{"compound": "Pd3TeS5", "space_group": "Cm", "method": "vdW-DF-cx", "near-Fermi-level density of states (DOS, window half-width ≈ 0.4 eV) [states/eV per atom]": 0.390}
{"compound": "Rh5Co", "space_group": "P4/mmm", "method": "r²SCAN", "remark": "doubtful", "near-Fermi-level density of states (DOS, window half-width ≈ 0.4 eV) [states/eV per atom]": 1.257}
{"compound": "ZrSeTe", "space_group": "P3m1", "method": "vdW-DF3-opt1", "near-Fermi-level density of states (DOS, window half-width ≈ 0.4 eV) [states/eV per atom]": 0.296}
{"compound": "TaNi3", "space_group": "Fmmm", "method": "PBEsol", "near-Fermi-level density of states (DOS, window half-width ≈ 0.4 eV) [states/eV per atom]": 0.447}
{"compound": "YCoRuP2", "space_group": "F222", "method": "r2SCAN+rVV10", "near-Fermi-level density of states (DOS, window half-width ≈ 0.4 eV) [states/eV per atom]": 0.459, "mixing energy relative to YCo2P2 and YRu2P2 in the I4/mmm structure [meV per atom]": 59.36}
{"compound": "Nb10SnPb", "space_group": "C2/m", "system": "-1.5% uniaxial strain along [100]", "method": "PBEsol", "near-Fermi-level density of states (DOS, window half-width ≈ 0.4 eV) [states/eV per atom]": 0.832, "E_strained − E_unstrained [meV per atom]": 1.712, "stress along the uniaxial loading direction (positive for tension) [GPa]": -2.135}
{"compound": "LaPtGa3", "space_group": "Fmm2", "method": "rev-vdW-DF2", "near-Fermi-level density of states (DOS, window half-width ≈ 0.4 eV) [states/eV per atom]": 0.436}
{"compound": "NaCl-type HgSe", "method": "vdW-DF-cx", "near-Fermi-level density of states (DOS, window half-width ≈ 0.4 eV) [states/eV per atom]": 0.436, "highest zone-center phonon frequency of the computed cell [cm^-1]": 172.1}
{"compound": "IrRhPt10", "space_group": "C2/m", "method": "PBEsol", "near-Fermi-level density of states (DOS, window half-width ≈ 0.4 eV) [states/eV per atom]": 1.486, "modulus of rigidity (Hill average) [GPa]": 89.46, "modulus of elasticity (Hill average) [GPa]": 243.8, "highest zone-center phonon frequency of the computed cell [cm^-1]": 210.8, "mixing energy relative to RhPt5 and IrPt5 in the Cmmm structure [meV per atom]": -1.786, "Hill-averaged Poisson ratio": 0.363}
{"compound": "ScZrGe2As2", "space_group": "P4mm", "method": "r2SCAN-L", "near-Fermi-level density of states (DOS, window half-width ≈ 0.4 eV) [states/eV per atom]": 0.533}
{"compound": "WPt", "space_group": "P-1", "method": "r2SCAN+SOC", "near-Fermi-level density of states (DOS, window half-width ≈ 0.4 eV) [states/eV per atom]": 0.537}
{"compound": "BaZn3Ga", "space_group": "I4mm", "method": "AM05", "near-Fermi-level density of states (DOS, window half-width ≈ 0.4 eV) [states/eV per atom]": 0.568}
{"compound": "Hf2MoIn", "space_group": "Cmmm", "method": "LAK", "near-Fermi-level density of states (DOS, window half-width ≈ 0.4 eV) [states/eV per atom]": 0.482}
{"compound": "1T-PdSe2", "method": "PBEsol", "near-Fermi-level density of states (DOS, window half-width ≈ 0.4 eV) [states/eV per atom]": 0.396, "highest zone-center phonon frequency of the computed cell [cm^-1]": 227.6}
{"compound": "Sc2MnFeAu8", "space_group": "I4/mmm", "method": "AM05", "near-Fermi-level density of states (DOS, window half-width ≈ 0.4 eV) [states/eV per atom]": 0.540, "spin polarization around the Fermi energy [%]": -30.69, "largest local magnetic moment (spin contribution) [Bohr magnetons]": 4.072}
{"compound": "LiS8", "space_group": "C2/m", "method": "PBEsol+D3(BJ)+SOC", "near-Fermi-level density of states (DOS, window half-width ≈ 0.4 eV) [states/eV per atom]": 0.269}